DFT results

CoAsS (P213), negative charge carriers (e⁻) by HSE06 with spin–orbit coupling => S at carrier concentration 1e+18 cm⁻³ and T = 600 K -762 uV/K, S at carrier concentration 1e+19 cm⁻³ and T = 600 K -564 uV/K, S at carrier concentration 1e+20 cm⁻³ and T = 600 K -367 uV/K, S at carrier concentration 1e+21 cm⁻³ and T = 600 K -181 uV/K
Sr(H2PO2)2 (C2/c), mobile holes (h⁺) by r2SCAN with spin–orbit coupling => S at carrier concentration 1e+18 cm⁻³ and T = 600 K 788 uV/K, S at carrier concentration 1e+19 cm⁻³ and T = 600 K 590 uV/K, S at carrier concentration 1e+20 cm⁻³ and T = 600 K 392 uV/K, S at carrier concentration 1e+21 cm⁻³ and T = 600 K 198 uV/K
Be2PN3 (Cmc21), mobile holes (h⁺) by HSE06 with spin–orbit coupling => S at carrier concentration 1e+18 cm⁻³ and T = 600 K 664 uV/K, S at carrier concentration 1e+19 cm⁻³ and T = 600 K 467 uV/K, S at carrier concentration 1e+20 cm⁻³ and T = 600 K 277 uV/K, S at carrier concentration 1e+21 cm⁻³ and T = 600 K 138 uV/K
SrZr(AsO4)2 (C2/m), negative charge carriers (e⁻) by HSE06 with spin–orbit coupling => S at carrier concentration 1e+18 cm⁻³ and T = 600 K -626 uV/K, S at carrier concentration 1e+19 cm⁻³ and T = 600 K -428 uV/K, S at carrier concentration 1e+20 cm⁻³ and T = 600 K -232 uV/K, S at carrier concentration 1e+21 cm⁻³ and T = 600 K -60 uV/K
KBN2H6 (P21), electrons by r2SCAN with spin–orbit coupling => S at carrier concentration 1e+18 cm⁻³ and T = 600 K -687 uV/K, S at carrier concentration 1e+19 cm⁻³ and T = 600 K -489 uV/K, S at carrier concentration 1e+20 cm⁻³ and T = 600 K -293 uV/K, S at carrier concentration 1e+21 cm⁻³ and T = 600 K -117 uV/K
ScNbSi2O8 (I-4m2), mobile holes (h⁺) by r2SCAN with spin–orbit coupling => S at carrier concentration 1e+18 cm⁻³ and T = 600 K 736 uV/K, S at carrier concentration 1e+19 cm⁻³ and T = 600 K 538 uV/K, S at carrier concentration 1e+20 cm⁻³ and T = 600 K 342 uV/K, S at carrier concentration 1e+21 cm⁻³ and T = 600 K 166 uV/K
LuNbO4 (P2/c), negative charge carriers (e⁻) by r2SCAN with spin–orbit coupling => S at carrier concentration 1e+18 cm⁻³ and T = 600 K -775 uV/K, S at carrier concentration 1e+19 cm⁻³ and T = 600 K -576 uV/K, S at carrier concentration 1e+20 cm⁻³ and T = 600 K -379 uV/K, S at carrier concentration 1e+21 cm⁻³ and T = 600 K -190 uV/K
Sr2Ca(BO3)2 (C2/m), negative charge carriers (e⁻) by r2SCAN with spin–orbit coupling => S at carrier concentration 1e+18 cm⁻³ and T = 600 K -523 uV/K, S at carrier concentration 1e+19 cm⁻³ and T = 600 K -327 uV/K, S at carrier concentration 1e+20 cm⁻³ and T = 600 K -147 uV/K, S at carrier concentration 1e+21 cm⁻³ and T = 600 K -41 uV/K
Li2ZnGeO4 (Pmn21), mobile holes (h⁺) by r2SCAN with spin–orbit coupling => S at carrier concentration 1e+18 cm⁻³ and T = 600 K 852 uV/K, S at carrier concentration 1e+19 cm⁻³ and T = 600 K 653 uV/K, S at carrier concentration 1e+20 cm⁻³ and T = 600 K 455 uV/K, S at carrier concentration 1e+21 cm⁻³ and T = 600 K 260 uV/K
Sr2Bi3 (Pnna), mobile holes (h⁺) by HSE06 with spin–orbit coupling => S at carrier concentration 1e+18 cm⁻³ and T = 600 K -11 uV/K, S at carrier concentration 1e+19 cm⁻³ and T = 600 K -11 uV/K, S at carrier concentration 1e+20 cm⁻³ and T = 600 K -11 uV/K, S at carrier concentration 1e+21 cm⁻³ and T = 600 K -9 uV/K
LaCuO2 (P63/mmc), holes by r2SCAN with spin–orbit coupling => S at carrier concentration 1e+18 cm⁻³ and T = 600 K 884 uV/K, S at carrier concentration 1e+19 cm⁻³ and T = 600 K 685 uV/K, S at carrier concentration 1e+20 cm⁻³ and T = 600 K 487 uV/K, S at carrier concentration 1e+21 cm⁻³ and T = 600 K 290 uV/K
orthorhombic CsAlH4, mobile holes (h⁺) by HSE06 with spin–orbit coupling (remark: The holes are so heavy that they may hop rather than move in bands, which the calculation assumes) => S at carrier concentration 1e+18 cm⁻³ and T = 600 K 826 uV/K, S at carrier concentration 1e+19 cm⁻³ and T = 600 K 628 uV/K, S at carrier concentration 1e+20 cm⁻³ and T = 600 K 429 uV/K, S at carrier concentration 1e+21 cm⁻³ and T = 600 K 230 uV/K